According to ωB97X-D3(BJ), the gas-phase reaction HfCpCl3 + Si(OCH3)(OSiH3)3 → Hf(CH3O)Cl3 + Si(OSiH3)3(cyclo[CHCHCHCHCH]) (second reactant: a molecular model of a methoxy group; surface modeled: silica) (remark: another of the model's groups binds in the highest saddle, which may lie too low) has a zero-point contribution to the activation enthalpy (from separated reactants, singlet path) of 3.7 kJ/mol.